First-principles data

With HSE06-D3(BJ)//r2SCAN+rVV10, we obtain for the reaction O-H* + Hf(NMe2)4 → O-Hf(NMe2)3* + HNMe2 (Hf(NMe2)4 = tetrakis(dimethylamido)hafnium) at a full inhibitor layer of (dimethylamino)trimethylsilane (bound by SiMe3(NMe2) + H* → SiC3H9* + C2H7N; 3.1 per nm²), less one molecule per cell, on hydroxylated monoclinic HfO2(-111), with 2.3 terminal OH and 2.3 bridging OH per nm² (1.31 nm² cell) (remark: not checked against measurements; a surface atom is drawn up, over an unknown barrier; the reference layer relaxed to a lower form) a reaction energy (from the separated reactants to the adsorbed products) of -0.42 eV. With r2SCAN+rVV10, we obtain for the reaction RuH(PhEt)* + H2 → RuH2(PhEt·H)* on Si(100)-(2×1), with one H on each dimer atom, carrying the product of Ru(PhEt)(Et-chd) → Ru(PhEt)* + Et-chd (slab cell with a surface area of 1.18 nm²) (remark: not checked against measurements; the path runs on past a lower product; the precursor's own reaction is doubtful) a reaction energy (from the separated reactants to the adsorbed products) of 1.03 eV. Calculations on the reaction AlHMe2 → C2H6Al* + H* (by C-H scission, on the surface's metal atoms; AlHMe2 = hydridodimethylaluminium) at a full inhibitor layer of butanethiol (bound by BuSH → C4H9S* + ½ H2; 5.6 per nm²) on TiN (100), bare (slab cell with a surface area of 1.78 nm²) with rev-vdW-DF2//r2SCAN+rVV10 (remark: not checked against measurements; other bonds change too; the inhibitors move aside, over an unknown barrier; the reference layer relaxed to a lower form) yield a reaction energy (from the separated reactants to the adsorbed products) of 1.25 eV. Calculations on the reaction Si-H* + HfCp(NMe2)3 → Si-NMe2* + HfH(C5H5)(NMe2)2 (HfCp(NMe2)3 = (cyclopentadienyl)tris(dimethylamido)hafnium) on β-Si3N4(0001) slab with coverages of 6.0 nm⁻² for Si-H and 6.0 nm⁻² for NH (slab cell with a surface area of 1.50 nm²) with HSE06-D3(BJ)//r2SCAN+rVV10 (remark: not checked against measurements) yield a reaction energy (from the separated reactants to the adsorbed products) of -0.89 eV, a reaction energy (from the separated reactants to the separated products) of 0.12 eV and a desorption energy of the gaseous product of 1.01 eV. With HSE06-D3(BJ)//r2SCAN+rVV10, we obtain for the reaction SiCl4 → SiCl3* + Cl* (opening one of the surface's Si-Ge bonds) on Cl-terminated Si0.5Ge0.5(100)-(2×1) (one Cl per dimer atom) (slab cell with a surface area of 1.22 nm²) (remark: not checked against measurements; one random arrangement of the alloy) a reaction energy (from the separated reactants to the adsorbed products) of 1.19 eV. Calculations on the reaction Co(C5H5)* + H2 → CoH* + CpH on Cu2O(100) with 5.6 bridging OH per nm² (a model of copper's native oxide), carrying the product of O-H* + CoCp2 → O-Co(C5H5)* + CpH (1.43 nm² cell) with HSE06-D3(BJ)//r2SCAN+rVV10 (remark: not checked against measurements; its electronic state is in doubt; the precursor's own reaction is doubtful) yield a reaction energy (from the separated reactants to the separated products) of 1.87 eV and a desorption energy of the gaseous product of 1.00 eV. With RPBE//r2SCAN+rVV10, we obtain for the reaction Hf(MeCp)2Me2 → Hf(MeCp)Me2* + MeCp* (Hf(MeCp)2Me2 = dimethylbis(methylcyclopentadienyl)hafnium) on bare Cu(111) surface (slab cell with a surface area of 1.48 nm²) (remark: not checked against measurements) a reaction energy (from the separated reactants to the adsorbed products, with the surface annealed) of 1.64 eV. With rev-vdW-DF2//r2SCAN+rVV10, we obtain for the reaction MoO2Cl2 → MoO2Cl* + Cl* at a full inhibitor layer of bis(dimethylamino)dimethylsilane (bound by SiMe2(NMe2)2 → SiC4H12N* + C2H6N*; 1.3 per nm²) on bare C54-TiSi2(001) (1.57 nm² cell) (remark: not checked against measurements; the slab has a lower form) a reaction energy (from the separated reactants to the adsorbed products) of -5.19 eV. With ωB97M-V//r2SCAN+rVV10, we obtain for the reaction Ru(tmm)(CO)3 → RuC7H6O3* (in which the surface's O-H bond parts; Ru(tmm)(CO)3 = tricarbonyl(trimethylenemethane)ruthenium) on hydroxylated hexagonal La2O3(0001) slab with a surface OH concentration of 10.0 nm⁻² (slab cell with a surface area of 1.20 nm²) (remark: not checked against measurements; the slab has a lower form; the surface has many forms, and lower ones may exist) a reaction energy (from the separated reactants to the adsorbed products) of -0.99 eV. With rev-vdW-DF2//r2SCAN+rVV10, we obtain for the reaction Hf(NMe2)4 → C8H23HfN4* + H* (by C-H scission, with the H going to the surface's N; Hf(NMe2)4 = tetrakis(dimethylamido)hafnium) on distorted cubic TaN(100), bare (slab cell with a surface area of 1.54 nm²) (remark: not checked against measurements; a structure isn't fully relaxed; its electronic state is in doubt; the ideal slab's distortion is peculiar to this cell) a reaction energy (from the separated reactants to the adsorbed products) of -2.29 eV. Calculations on the reaction MoOF3* + H2 → MoHF3(OH)* on amorphous WO3 with 4.1 OH per nm² (a model of tungsten's native oxide), carrying the product of O-H* + MoOF4 → O-MoOF3* + HF (1.46 nm² cell) with rev-vdW-DF2//r2SCAN+rVV10 (remark: not checked against measurements; one patch of a glass that a learned potential made; the precursor's own reaction is doubtful) yield a reaction energy (from the separated reactants to the adsorbed products, with the surface annealed) of 0.94 eV. With r2SCAN+rVV10, we obtain for the reaction Ru(tmm)(CO)3 → Ru(tmm)(CO)2* + CO* (Ru(tmm)(CO)3 = tricarbonyl(trimethylenemethane)ruthenium) at a full inhibitor layer of butylamine (bound by BuNH2 → C4H10N* + ½ H2; 2.5 per nm²) on bare Ru(0001) surface (slab cell with a surface area of 1.57 nm²) (remark: not checked against measurements; the inhibitors move aside, over an unknown barrier) a reaction energy (from the separated reactants to the adsorbed products) of -3.54 eV. Calculations on the reaction MoCl5 → MoCl4* + Cl* at a full inhibitor layer of octylphosphonic acid (bound by OctPO3H2 → OctPO3H2*; 4.5 per nm²), less one molecule per cell, on amorphous Al2O3 with 7.2 OH per nm² (1.11 nm² cell) with HSE06-D3(BJ)//r2SCAN+rVV10 (remark: not checked against measurements; a product has no bond to the surface, and might desorb; a surface atom is drawn up, over an unknown barrier; one patch of a glass that a learned potential made; the reference layer relaxed to a lower form; the slab has a lower form) yield a reaction energy (from the separated reactants to the adsorbed products) of -1.40 eV. With r2SCAN+rVV10, we obtain for the reaction MoO2Cl2 → MoO2Cl2* (between the inhibitors) at a full inhibitor layer of butanethiol (bound by BuSH → C4H9S* + ½ H2; 5.9 per nm²), less one molecule per cell, on bare Mo(110) surface (slab cell with a surface area of 1.54 nm²) (remark: not checked against measurements) a reaction energy (from the separated reactants to the adsorbed products) of -3.81 eV. Calculations on the reaction Ru(EtCp)2 → Ru(EtCp)* + EtCp* (Ru(EtCp)2 = bis(ethylcyclopentadienyl)ruthenium) on NiAl (110), bare (slab cell with a surface area of 0.92 nm²) with rev-vdW-DF2//r2SCAN+rVV10 (remark: not checked against measurements) yield a reaction energy (from the separated reactants to the adsorbed products, with the surface annealed) of -0.26 eV. Calculations on the reaction [C4H9S]* + Si2Cl6 → Cl* + [C4H9S]Si(SiCl3)Cl2 at a full inhibitor layer of butanethiol (bound by BuSH → C4H9S* + ½ H2; 6.1 per nm²), less one molecule per cell, on bare W(110) (1.48 nm² cell) with r2SCAN+rVV10 (remark: not checked against measurements; the reference layer relaxed to a lower form) yield a reaction energy (from the separated reactants to the separated products) of 0.87 eV. Calculations on the reaction C2H3O2* → CH3* + CO2 at a full inhibitor layer of acetic acid (bound by AcOH → C2H3O2* + ½ H2; 7.2 per nm²) on bare Pt(111) surface (slab cell with a surface area of 1.67 nm²) with r2SCAN+rVV10 (remark: this method missed its lab check on layers' densities and losses) yield a reaction energy (to the adsorbed products) of 0.39 eV, a reaction energy (to the separated products) of 0.66 eV and a desorption energy of the gaseous product of 0.26 eV. Calculations on the reaction O-[C3H9Si]* + Co(iPr-amd)2 → O-Co(iPr-amd)* + [C3H9Si]iPr-amd (Co(iPr-amd)2 = bis(N,N'-diisopropylacetamidinato)cobalt) at a full inhibitor layer of (dimethylamino)trimethylsilane (bound by SiMe3(NMe2) + H* → SiC3H9* + C2H7N; 2.8 per nm²) on amorphous SiO2 with 4.1×10¹⁴ OH/cm² (slab cell with a surface area of 1.45 nm²) with rev-vdW-DF2//r2SCAN+rVV10 (remark: not checked against measurements; one patch of a glass that a learned potential made; the slab has a lower form) yield a reaction energy (from the separated reactants to the adsorbed products) of 1.94 eV. With r2SCAN+rVV10, we obtain for the reaction [C2H5O]* + HfCl4 → Cl* + [C2H5O]HfCl3 at a full inhibitor layer of ethanol (bound by EtOH + OH* → C2H5O* + H2O; 3.4 per nm²), less one molecule per cell, on native oxide of molybdenum, modeled as amorphous MoO3 with 4.1 OH per nm² (slab cell with a surface area of 1.46 nm²) (remark: not checked against measurements; in the adsorbed product the ligand only bridges to the surface; one patch of a glass that a learned potential made; other bonds change too) a reaction energy (from the separated reactants to the adsorbed products) of -1.72 eV. Calculations on the reaction O-H* + Mo(NtBu)2(NMe2)2 → O-Mo(NtBu)2(NMe2)* + HNMe2 (Mo(NtBu)2(NMe2)2 = bis(tert-butylimido)bis(dimethylamido)molybdenum) on wurtzite CoO(0001) with 5.7 bridging OH per nm² (a model of cobalt's native oxide) (1.40 nm² cell) with rev-vdW-DF2//r2SCAN+rVV10 (remark: not checked against measurements; this method nearly closes the oxide's gap) yield a reaction energy (from the separated reactants to the adsorbed products) of -2.11 eV, a reaction energy (from the separated reactants to the separated products) of -1.32 eV and a desorption energy of the gaseous product of 0.80 eV. Calculations on the reaction MoOCl4 → MoCl4* + O* on bare Rh(111) surface (slab cell with a surface area of 0.99 nm²) with optB88-vdW//r2SCAN+rVV10 (remark: not checked against measurements; its electronic state is in doubt; r2SCAN+rVV10's magnetism here may be an artefact) yield a reaction energy (from the separated reactants to the adsorbed products, with the surface annealed) of -2.82 eV. Calculations on the reaction O-H* + Hf(MeCp)2Me(OMe) → O-Hf(MeCp)2Me* + MeOH (Hf(MeCp)2Me(OMe) = methoxo(methyl)bis(methylcyclopentadienyl)hafnium) on 4H-SiC(0001) with 1 ML of OH (one atop each surface Si) (slab cell with a surface area of 0.98 nm²) with optB88-vdW//r2SCAN+rVV10 (remark: not checked against measurements; on the hexagonally stacked one of this polytype's two terraces; the gaseous product is hardly bound there) yield a reaction energy (from the separated reactants to the adsorbed products) of 0.54 eV. Calculations on the reaction O-H* + Ru(PhEt)(Et-chd) → O-Ru(Et-chd)(PhEt·H)* (Ru(PhEt)(Et-chd) = (1-ethyl-1,4-cyclohexadiene)(ethylbenzene)ruthenium) on amorphous Si2N2O surface model with NH2, OH and NH groups at respective areal densities of 1.7, 3.4 and 3.4 nm⁻² (slab cell with a surface area of 1.18 nm²) with HSE06-D3(BJ)//r2SCAN+rVV10 (remark: not checked against measurements; its edge-sharing tetrahedra may be unusually reactive; one patch of a glass that a learned potential made; the slab has a lower form) yield a reaction energy (from the separated reactants to the adsorbed products, with the surface annealed) of 0.12 eV. With rev-vdW-DF2//r2SCAN+rVV10, we obtain for the reaction Zr(NMe2)4 → Zr(NMe2)3* + NMe2* (Zr(NMe2)4 = tetrakis(dimethylamido)zirconium) at a full inhibitor layer of butanethiol (bound by BuSH + OH* → C4H9S* + H2O; 3.0 per nm²), less one molecule per cell, on hydroxylated m-ZrO2(-111), bridging OH coverage 4.5 nm⁻² (slab cell with a surface area of 1.33 nm²) (remark: not checked against measurements; in the adsorbed product the ligand only bridges to the surface) a reaction energy (from the separated reactants to the adsorbed products) of -1.51 eV.